{"compound": "MgGeN2", "space_group": "R-3m", "system": "neutral H interstitial, 28-atom cell", "method": "DFT (PBEsol)", "maximum atomic displacement in the host lattice [Å]": 0.280}
{"compound": "monoclinic GeSi5N8", "space_group": "Pm, no. 6", "system": "neutral germanium self-interstitial (Ge_i), periodic cell with 28 atoms", "method": "DFT (PBEsol)", "maximum atomic displacement in the host lattice [Å]": 0.149}
{"compound": "rhombohedral Sc2GaLaO6", "space_group": "R3, no. 146", "system": "neutral oxygen self-interstitial (O_i), periodic cell with 40 atoms", "method": "DFT (PBE)", "maximum atomic displacement in the host lattice [Å]": 0.795}
{"compound": "hexagonal TaWN2", "space_group": "P-6m2, no. 187", "system": "neutral nitrogen self-interstitial (N_i), periodic cell with 36 atoms", "method": "DFT (PBEsol)", "maximum atomic displacement in the host lattice [Å]": 0.673}
{"compound": "cubic Be4TeO7", "space_group": "F-43m, no. 216", "system": "neutral hydrogen interstitial (H_i), periodic cell with 48 atoms", "method": "DFT (PBEsol)", "maximum atomic displacement in the host lattice [Å]": 0.267}
{"compound": "cubic Laves phase Zn2Hf", "system": "neutral oxygen interstitial (O_i), periodic cell with 24 atoms", "method": "r2SCAN meta-GGA", "maximum atomic displacement in the host lattice [Å]": 0.347}
{"compound": "tetragonal PbSiGe2", "space_group": "P-4m2, no. 115", "system": "neutral fluorine interstitial (F_i), periodic cell with 32 atoms", "method": "DFT (PBEsol)", "maximum atomic displacement in the host lattice [Å]": 1.624}
{"compound": "δ′-NbN", "space_group": "P63/mmc", "system": "neutral N interstitial, 36-atom cell", "method": "DFT (PBEsol)", "maximum atomic displacement in the host lattice [Å]": 0.641}
{"compound": "Co2NiSi6", "space_group": "P-3m1", "system": "neutral H interstitial, 36-atom cell", "method": "DFT (PBE)", "maximum atomic displacement in the host lattice [Å]": 0.138}
{"compound": "tetragonal GeC3", "space_group": "P-4m2, no. 115", "system": "neutral fluorine interstitial (F_i), periodic cell with 32 atoms", "method": "DFT (PBE)", "maximum atomic displacement in the host lattice [Å]": 1.757}
{"compound": "tetragonal Al4CuRu", "space_group": "P4/mmm, no. 123", "system": "neutral boron interstitial (B_i), periodic cell with 24 atoms", "method": "DFT (PBEsol)", "maximum atomic displacement in the host lattice [Å]": 0.190}
{"compound": "trigonal MoWS3Se", "space_group": "P3m1, no. 156", "system": "neutral oxygen interstitial (O_i), periodic cell with 24 atoms", "method": "PBE+D3(BJ)", "maximum atomic displacement in the host lattice [Å]": 0.748}
{"compound": "zincblende InAs", "system": "neutral indium self-interstitial (In_i), periodic cell with 32 atoms", "method": "DFT (PBE)", "maximum atomic displacement in the host lattice [Å]": 0.134}
{"compound": "trigonal MnP2O6", "space_group": "P-31m, no. 162", "system": "neutral oxygen vacancy (V_O), periodic cell with 27 atoms", "method": "DFT (PBEsol)", "maximum atomic displacement in the host lattice [Å]": 0.173}
{"compound": "MgGaAlSe4", "space_group": "I-4", "system": "neutral Mg interstitial, 35-atom cell", "method": "DFT (PBEsol)", "maximum atomic displacement in the host lattice [Å]": 0.243}
{"compound": "In2NAs", "space_group": "R3m", "system": "neutral H interstitial, under -2% of biaxial strain in the (0001) plane (on the ordered crystal's own axes), 28-atom cell", "method": "DFT (PBE)", "maximum atomic displacement in the host lattice [Å]": 0.616}
{"compound": "monoclinic TaLi5O5", "space_group": "C2/m, no. 12", "system": "neutral tantalum self-interstitial (Ta_i), periodic cell with 33 atoms", "method": "DFT (PBEsol)", "maximum atomic displacement in the host lattice [Å]": 2.668}
{"compound": "trigonal La2O3", "space_group": "P-3m1, no. 164", "system": "neutral lanthanum self-interstitial (La_i), biaxially strained by -1% in the (0001) plane, cell of 30 atoms", "method": "DFT (PBEsol)", "maximum atomic displacement in the host lattice [Å]": 0.290}
{"compound": "tetragonal Bi2LaO4Cl", "space_group": "P4/mmm, no. 123", "system": "neutral oxygen self-interstitial (O_i), periodic cell with 32 atoms", "method": "r2SCAN meta-GGA", "maximum atomic displacement in the host lattice [Å]": 0.193}
{"compound": "monoclinic Al3GaB2N6", "space_group": "Cm, no. 8", "system": "neutral aluminum self-interstitial (Al_i), periodic cell with 36 atoms", "method": "DFT (PBE)", "maximum atomic displacement in the host lattice [Å]": 2.270}
{"compound": "monoclinic Ga2In6PAs7", "space_group": "Pm, no. 6", "system": "neutral phosphorus self-interstitial (P_i), periodic cell with 32 atoms", "method": "r2SCAN meta-GGA", "maximum atomic displacement in the host lattice [Å]": 1.271}
{"compound": "tetragonal ZrNbO4", "space_group": "P-4m2, no. 115", "system": "neutral oxygen vacancy (V_O) (4-fold site), biaxially strained by -2.4% in the (001) plane, cell of 24 atoms", "method": "DFT (PBEsol)", "maximum atomic displacement in the host lattice [Å]": 0.405}
{"compound": "CdO", "space_group": "F-43m", "system": "neutral Cd interstitial, 32-atom cell", "method": "DFT (PBE)", "maximum atomic displacement in the host lattice [Å]": 0.246}
{"compound": "trigonal GaInSe2", "space_group": "P-3m1, no. 164", "system": "neutral hydrogen interstitial (H_i), periodic cell with 32 atoms", "method": "r2SCAN+D3(BJ)", "maximum atomic displacement in the host lattice [Å]": 0.505}
{"compound": "trigonal GaCaGeH", "space_group": "P3m1, no. 156", "system": "neutral hydrogen self-interstitial (H_i), periodic cell with 36 atoms", "method": "r2SCAN meta-GGA", "maximum atomic displacement in the host lattice [Å]": 0.138}
{"compound": "hcp Ru", "system": "neutral boron interstitial (B_i), periodic cell with 36 atoms", "method": "DFT (PBE)", "maximum atomic displacement in the host lattice [Å]": 0.118}
{"compound": "hexagonal ZrN", "space_group": "P63/mmc, no. 194", "system": "neutral boron interstitial (B_i), periodic cell with 36 atoms", "method": "DFT (PBE)", "maximum atomic displacement in the host lattice [Å]": 1.549}
{"compound": "trigonal GaIn3P2As2", "space_group": "P3m1, no. 156", "system": "neutral gallium self-interstitial (Ga_i), periodic cell with 32 atoms", "method": "DFT (PBEsol)", "maximum atomic displacement in the host lattice [Å]": 0.169}
{"compound": "orthorhombic SnHf2GeO8", "space_group": "Cmmm, no. 65", "system": "neutral hydrogen interstitial (H_i), periodic cell with 24 atoms", "method": "r2SCAN meta-GGA", "maximum atomic displacement in the host lattice [Å]": 0.240}
{"compound": "rhombohedral GeBiSbTe4", "space_group": "R3m, no. 160", "system": "neutral antimony self-interstitial (Sb_i), periodic cell with 28 atoms", "method": "rev-vdW-DF2", "maximum atomic displacement in the host lattice [Å]": 0.965}
{"compound": "Sr5CdO6", "space_group": "Pmmm", "system": "neutral Li interstitial, 24-atom cell", "method": "DFT (PBEsol)", "maximum atomic displacement in the host lattice [Å]": 0.466}
{"compound": "monoclinic GaIn4P5", "space_group": "Cm, no. 8", "system": "neutral gallium self-interstitial (Ga_i), periodic cell with 30 atoms", "method": "DFT (PBEsol)", "maximum atomic displacement in the host lattice [Å]": 0.093}